substrate-free ultrathin film of anatase-type TiO2 (parent space group I41/amd, (101) orientation, 4 cation layers), bare by r2SCAN+rVV10 (remark: not checked against measurements) -> eff. coordination no., cation layer 1 from the surface, avg. of both faces 5.1, eff. coordination no., cation layer 2 from the surface, avg. of both faces 5.9
free-standing (001) slab of polar orthorhombic (Pca21) HfO2 with 6 cation layers, polar axis c, with 4 H2O taken up on each face per 26 Å² cell, faces named by its polarization as cut by r2SCAN+rVV10 (remark: not checked against measurements; the film left that phase as it relaxed, and what it became depends on the search) -> layer-resolved ECoN, cation layer 1 from the positive (P+) polar surface 6.8, layer-resolved ECoN, cation layer 2 from the positive (P+) polar surface 6.7, layer-resolved ECoN, cation layer 3 from the positive (P+) polar surface 6.7, layer-resolved ECoN, cation layer 4 from the positive (P+) polar surface 6.7, layer-resolved ECoN, cation layer 5 from the positive (P+) polar surface 6.7, layer-resolved ECoN, cation layer 6 from the positive (P+) polar surface 6.8
a free-standing (011) film of 4 cation layers cut from polar orthorhombic (Pca21) Hf0.5Zr0.5O2, polar axis c, Hf and Zr in alternate planes, 1×2 cell, with 1 × (O²⁻ added on the positive face and O²⁻ taken off on the negative face) per 75 Å² cell, faces named by its polarization as cut by r2SCAN+rVV10 (remark: not checked against measurements; the film left that phase as it relaxed, and what it became depends on the search) -> layer-resolved ECoN, cation layer 1 from the positive (P+) polar surface 5.7, layer-resolved ECoN, cation layer 2 from the positive (P+) polar surface 6.2, layer-resolved ECoN, cation layer 3 from the positive (P+) polar surface 6.0, layer-resolved ECoN, cation layer 4 from the positive (P+) polar surface 5.1
free-standing (011) slab of polar orthorhombic (Pca21) ZrO2 with 7 cation layers, polar axis c, bare by r2SCAN+rVV10 (remark: not checked against measurements; it may have no barrier to the lower form; only metastable) -> layer-resolved ECoN, cation layer 1 from the positive (P+) polar surface 5.3, layer-resolved ECoN, cation layer 2 from the positive (P+) polar surface 6.7, layer-resolved ECoN, cation layer 3 from the positive (P+) polar surface 6.2, layer-resolved ECoN, cation layer 4 from the positive (P+) polar surface 6.4, layer-resolved ECoN, cation layer 5 from the positive (P+) polar surface 6.5, layer-resolved ECoN, cation layer 6 from the positive (P+) polar surface 6.2
isolated GaN(0001) slab of 2 cation planes built from the P6_3mc wurtzite phase, bare, faces named by its polarization as cut by r2SCAN+rVV10 (remark: not checked against measurements; the film left that phase as it relaxed, and what it became depends on the search) -> layer-resolved ECoN, cation layer 1 from the positive (P+) polar surface 3.0, layer-resolved ECoN, cation layer 2 from the positive (P+) polar surface 3.0
free-standing θ-Al2O3(100) slab (C2/m) with 6 cation layers, indexed on a 11.8 × 2.9 × 5.6 Å cell, 2×1 cell, with 2 NH3 taken up on each face per 33 Å² cell by r2SCAN+rVV10 (remark: not checked against measurements) -> eff. coordination no., cation layer 1 from the surface, avg. of both faces 4.7, eff. coordination no., cation layer 2 from the surface, avg. of both faces 4.9, eff. coordination no., cation layer 3 from the surface, avg. of both faces 4.9
a free-standing (100) film of 4 cation layers cut from α-PbO2-type (Pbcn) GeO2, indexed on a 4.3 × 5.3 × 4.8 Å cell, bare by r2SCAN+rVV10 (remark: not checked against measurements) -> eff. coordination no., cation layer 1 from the surface, avg. of both faces 4.8, eff. coordination no., cation layer 2 from the surface, avg. of both faces 5.9
free-standing SnO2(101) thin film (rutile, P42/mnm, 6 cation layers), with 1 × (3 O replaced by 2 N) on each face per 27 Å² cell by r2SCAN+rVV10 (remark: not checked against measurements) -> eff. coordination no., cation layer 1 from the surface, avg. of both faces 4.3, eff. coordination no., cation layer 2 from the surface, avg. of both faces 5.9, eff. coordination no., cation layer 3 from the surface, avg. of both faces 6.0
substrate-free film of 12 cation planes cut parallel to (110) from a halite-type ZnO crystal (Fm-3m), bare by r2SCAN+rVV10 (remark: not checked against measurements) -> eff. coordination no., cation layer 1 from the surface, avg. of both faces 3.9, eff. coordination no., cation layer 2 from the surface, avg. of both faces 5.8, eff. coordination no., cation layer 3 from the surface, avg. of both faces 6.0, eff. coordination no., cation layer 4 from the surface, avg. of both faces 6.0, eff. coordination no., cation layer 5 from the surface, avg. of both faces 6.0, eff. coordination no., cation layer 6 from the surface, avg. of both faces 6.0